{"formula": "monoclinic hafnium oxide", "sg": "No. 14", "case": "oxygen vacancy defect neighboring fluorine substituting for oxygen (VO–FO), first O site 3-coordinate by Hf, mean 2.08 Å, second O site 3-coordinate by Hf, mean 2.08 Å, spin-only moments 0 μB (charge +3) and 1 μB (charge +2)", "xc": "DD-r2SCAN", "remark": "the pair isn't bound at some charges; the host also self-traps holes; such values missed their lab check", "vertical emission energy if radiative (hole capture at charge +2) [eV]": 2.56, "vertical photoionization energy (hole release from charge +3) [eV]": 5.25}
{"formula": "silicon", "case": "substitutional magnesium impurity (MgSi), spin magnetic moments of 1 and 0 μB in charge states -1 and -2, respectively", "xc": "DD-r2SCAN", "remark": "such values missed their lab check", "vertical emission energy if radiative (electron capture at charge -1) [eV]": 0.21, "vertical photoionization energy (electron release from charge -2) [eV]": 0.49, "vertical emission energy if radiative (hole capture at charge -2) [eV]": 0.66, "vertical photoionization energy (hole release from charge -1) [eV]": 0.94}
{"formula": "beta-silicon nitride", "sg": "No. 176", "case": "interstitial carbon (C_i), total spin moment of 1 μB in the -1 charge state and 0 μB in the -2 charge state, with a metastable structure in the -1 charge state", "xc": "HISS", "remark": "such values missed their lab check", "vertical emission energy if radiative (electron capture at charge -1) [eV]": 1.63, "vertical photoionization energy (electron release from charge -2) [eV]": 4.53, "vertical emission energy if radiative (hole capture at charge -2) [eV]": 2.09, "vertical photoionization energy (hole release from charge -1) [eV]": 4.99}